{"formula": "Si₂H₆ bound to the silicon-terminated (101̄1) face of hexagonal-phase MoSi₂", "xc": "detailed balance with unit sticking on r²SCAN+rVV10//rev-vdW-DF2", "remark": "the same calculation in rev-vdW-DF2 missed its lab check on binding energies", "log10 of the desorption rate constant in s⁻¹ (200 °C)": 11.5, "log10 of the desorption rate constant in s⁻¹ (300 °C)": 12.0, "log10 of the desorption rate constant in s⁻¹ (400 °C)": 12.3}
{"formula": "SiH₃Br adsorbate on Mo₅Si₃(110), Si-terminated", "xc": "detailed balance with unit sticking on rev-vdW-DF2", "remark": "this method missed its lab check on binding energies", "log10 of the desorption rate constant in s⁻¹ (200 °C)": 2.5, "log10 of the desorption rate constant in s⁻¹ (300 °C)": 5.0, "log10 of the desorption rate constant in s⁻¹ (400 °C)": 6.6}
{"formula": "adsorbed HCHO on the Ni-terminated (100) surface of δ-Ni₂Si (axis convention b < a < c)", "xc": "detailed balance with unit sticking on RPBE//rev-vdW-DF2", "remark": "the same calculation in rev-vdW-DF2 missed its lab check on binding energies", "log10 of the desorption rate constant in s⁻¹ (200 °C)": 12.9, "log10 of the desorption rate constant in s⁻¹ (300 °C)": 13.6, "log10 of the desorption rate constant in s⁻¹ (400 °C)": 14.0}
{"formula": "HN(CH3)2 adsorbed on Ru(0001)", "xc": "detailed balance with unit sticking on rev-vdW-DF2", "remark": "this method missed its lab check on binding energies", "log10 of the desorption rate constant in s⁻¹ (200 °C)": 2.8, "log10 of the desorption rate constant in s⁻¹ (300 °C)": 5.2, "log10 of the desorption rate constant in s⁻¹ (400 °C)": 6.9}
{"formula": "atomic fluorine adsorbed on NiSi(111) exposing both Ni and Si atoms", "xc": "detailed balance with unit sticking on optB88-vdW//rev-vdW-DF2", "remark": "the same calculation in rev-vdW-DF2 missed its lab check on binding energies", "log10 of the desorption rate constant in s⁻¹ (200 °C)": -44.8, "log10 of the desorption rate constant in s⁻¹ (300 °C)": -34.5, "log10 of the desorption rate constant in s⁻¹ (400 °C)": -27.2}
{"formula": "CH₂CH₂CH₂CH₂CHCH ring adsorbed on Pt(111)", "xc": "detailed balance with unit sticking on optB88-vdW//rev-vdW-DF2", "remark": "the same calculation in rev-vdW-DF2 missed its lab check on binding energies", "log10 of the desorption rate constant in s⁻¹ (200 °C)": 1.8, "log10 of the desorption rate constant in s⁻¹ (300 °C)": 4.5, "log10 of the desorption rate constant in s⁻¹ (400 °C)": 6.3}
{"formula": "HI adsorbate on CoSi₂(111), Si-terminated", "xc": "detailed balance with unit sticking on r²SCAN+rVV10//rev-vdW-DF2", "remark": "the same calculation in rev-vdW-DF2 missed its lab check on binding energies; some starts fell apart, so it may be short-lived", "log10 of the desorption rate constant in s⁻¹ (200 °C)": 12.0, "log10 of the desorption rate constant in s⁻¹ (300 °C)": 12.4, "log10 of the desorption rate constant in s⁻¹ (400 °C)": 12.6}
{"formula": "Al/Co-terminated CoAl(110) with adsorbed Al(CH₃)₂F", "xc": "detailed balance with unit sticking on optB88-vdW//rev-vdW-DF2", "remark": "the same calculation in rev-vdW-DF2 missed its lab check on binding energies; some starts fell apart, so it may be short-lived", "log10 of the desorption rate constant in s⁻¹ (200 °C)": 3.8, "log10 of the desorption rate constant in s⁻¹ (300 °C)": 6.1, "log10 of the desorption rate constant in s⁻¹ (400 °C)": 7.8}
{"formula": "O₂ adsorbate on NiSi₂(111), Si-terminated", "xc": "detailed balance with unit sticking on r²SCAN+rVV10//rev-vdW-DF2", "remark": "the same calculation in rev-vdW-DF2 missed its lab check on binding energies; some starts fell apart, so it may be short-lived", "log10 of the desorption rate constant in s⁻¹ (200 °C)": -3.6, "log10 of the desorption rate constant in s⁻¹ (300 °C)": -0.3, "log10 of the desorption rate constant in s⁻¹ (400 °C)": 2.0}
{"formula": "Mo(321) with adsorbed MoO₂I₂", "xc": "detailed balance with unit sticking on rev-vdW-DF2", "remark": "this method missed its lab check on binding energies", "log10 of the desorption rate constant in s⁻¹ (200 °C)": -56.4, "log10 of the desorption rate constant in s⁻¹ (300 °C)": -43.4, "log10 of the desorption rate constant in s⁻¹ (400 °C)": -34.3}
{"formula": "Al(C2H5)I2 adsorbed on Al-terminated Al3Ta(110)", "xc": "detailed balance with unit sticking on RPBE//rev-vdW-DF2", "remark": "the same calculation in rev-vdW-DF2 missed its lab check on binding energies", "log10 of the desorption rate constant in s⁻¹ (200 °C)": 7.1, "log10 of the desorption rate constant in s⁻¹ (300 °C)": 9.0, "log10 of the desorption rate constant in s⁻¹ (400 °C)": 10.3}
{"formula": "Ir(111) with adsorbed ZnF₂", "xc": "detailed balance with unit sticking on RPBE//rev-vdW-DF2", "remark": "the same calculation in rev-vdW-DF2 missed its lab check on binding energies", "log10 of the desorption rate constant in s⁻¹ (200 °C)": 7.9, "log10 of the desorption rate constant in s⁻¹ (300 °C)": 9.0, "log10 of the desorption rate constant in s⁻¹ (400 °C)": 9.8}
{"formula": "Al(dmap)I2 adsorbed on Al-terminated θ-CuAl2(001)", "case": "dmap: 1-dimethylamino-2-propoxide", "xc": "detailed balance with unit sticking on rev-vdW-DF2", "remark": "this method missed its lab check on binding energies; some starts fell apart, so it may be short-lived", "log10 of the desorption rate constant in s⁻¹ (200 °C)": -3.8, "log10 of the desorption rate constant in s⁻¹ (300 °C)": 0.0, "log10 of the desorption rate constant in s⁻¹ (400 °C)": 2.7}
{"formula": "AlH₂(CH₃) adsorbate on Al₃Ti(110), Al-terminated", "xc": "detailed balance with unit sticking on RPBE//rev-vdW-DF2", "remark": "the same calculation in rev-vdW-DF2 missed its lab check on binding energies", "log10 of the desorption rate constant in s⁻¹ (200 °C)": 2.4, "log10 of the desorption rate constant in s⁻¹ (300 °C)": 5.0, "log10 of the desorption rate constant in s⁻¹ (400 °C)": 6.8}
{"formula": "SiO adsorbed on Co/Si-terminated CoSi(100)", "xc": "detailed balance with unit sticking on rev-vdW-DF2", "remark": "this method missed its lab check on binding energies", "log10 of the desorption rate constant in s⁻¹ (200 °C)": -9.8, "log10 of the desorption rate constant in s⁻¹ (300 °C)": -5.3, "log10 of the desorption rate constant in s⁻¹ (400 °C)": -2.1}
{"formula": "SiCl₄ on CsCl-type RuSi(110) terminated by both Ru and Si", "xc": "detailed balance with unit sticking on rev-vdW-DF2", "remark": "this method missed its lab check on binding energies", "log10 of the desorption rate constant in s⁻¹ (200 °C)": 11.8, "log10 of the desorption rate constant in s⁻¹ (300 °C)": 12.4, "log10 of the desorption rate constant in s⁻¹ (400 °C)": 12.8}
{"formula": "MoF₃ adsorbate on Mo₃Si(110), Si-terminated", "xc": "detailed balance with unit sticking on RPBE//rev-vdW-DF2", "remark": "the same calculation in rev-vdW-DF2 missed its lab check on binding energies", "log10 of the desorption rate constant in s⁻¹ (200 °C)": -8.7, "log10 of the desorption rate constant in s⁻¹ (300 °C)": -4.1, "log10 of the desorption rate constant in s⁻¹ (400 °C)": -0.8}
{"formula": "WO₂F on tetragonal WSi₂(112) with Si termination", "xc": "detailed balance with unit sticking on optB88-vdW//rev-vdW-DF2", "remark": "the same calculation in rev-vdW-DF2 missed its lab check on binding energies", "log10 of the desorption rate constant in s⁻¹ (200 °C)": -28.6, "log10 of the desorption rate constant in s⁻¹ (300 °C)": -20.3, "log10 of the desorption rate constant in s⁻¹ (400 °C)": -14.5}
{"formula": "Al(dmap)Cl2 adsorbed on Al/Ni-terminated NiAl(110)", "case": "dmap: 1-dimethylamino-2-propoxide", "xc": "detailed balance with unit sticking on r²SCAN+rVV10//rev-vdW-DF2", "remark": "the same calculation in rev-vdW-DF2 missed its lab check on binding energies; an adsorbate has partly split", "log10 of the desorption rate constant in s⁻¹ (200 °C)": -1.2, "log10 of the desorption rate constant in s⁻¹ (300 °C)": 2.1, "log10 of the desorption rate constant in s⁻¹ (400 °C)": 4.4}
{"formula": "adsorbed CH₃CHCH₂ on Si-terminated C54-TiSi₂(111)", "xc": "detailed balance with unit sticking on r²SCAN+rVV10//rev-vdW-DF2", "remark": "the same calculation in rev-vdW-DF2 missed its lab check on binding energies", "log10 of the desorption rate constant in s⁻¹ (200 °C)": 9.5, "log10 of the desorption rate constant in s⁻¹ (300 °C)": 11.0, "log10 of the desorption rate constant in s⁻¹ (400 °C)": 12.0}
{"formula": "SiCl₃CH₃ adsorbate on TaSi₂(101̄2), Si-terminated", "xc": "detailed balance with unit sticking on r²SCAN+rVV10//rev-vdW-DF2", "remark": "the same calculation in rev-vdW-DF2 missed its lab check on binding energies", "log10 of the desorption rate constant in s⁻¹ (200 °C)": 12.1, "log10 of the desorption rate constant in s⁻¹ (300 °C)": 12.7, "log10 of the desorption rate constant in s⁻¹ (400 °C)": 13.1}
{"formula": "cyclo-CH₂CH₂CH₂CHCH/RhAl(110) (Al/Rh termination)", "xc": "detailed balance with unit sticking on rev-vdW-DF2", "remark": "this method missed its lab check on binding energies", "log10 of the desorption rate constant in s⁻¹ (200 °C)": 5.4, "log10 of the desorption rate constant in s⁻¹ (300 °C)": 7.5, "log10 of the desorption rate constant in s⁻¹ (400 °C)": 9.0}
{"formula": "atomic fluorine adsorbed on TiN(100) exposing both N and Ti atoms", "xc": "detailed balance with unit sticking on optB88-vdW//rev-vdW-DF2", "remark": "the same calculation in rev-vdW-DF2 missed its lab check on binding energies", "log10 of the desorption rate constant in s⁻¹ (200 °C)": -44.1, "log10 of the desorption rate constant in s⁻¹ (300 °C)": -33.9, "log10 of the desorption rate constant in s⁻¹ (400 °C)": -26.7}
{"formula": "EtCpH adsorbed on Al-terminated RuAl(100)", "case": "EtCpH: 1-ethylcyclopentadiene", "xc": "detailed balance with unit sticking on r²SCAN+rVV10//rev-vdW-DF2", "remark": "the same calculation in rev-vdW-DF2 missed its lab check on binding energies", "log10 of the desorption rate constant in s⁻¹ (200 °C)": 4.2, "log10 of the desorption rate constant in s⁻¹ (300 °C)": 6.7, "log10 of the desorption rate constant in s⁻¹ (400 °C)": 8.5}